[PET-OMat-S (machine-learned potential)] NiZnAl2 (space group P21/m, no. 11), biaxial ε∥ = -2%, (010) plane: E(ε) − E(0) = 6.341 meV per atom, average of the two in-plane principal stresses (tension taken as positive) = -3.493 GPa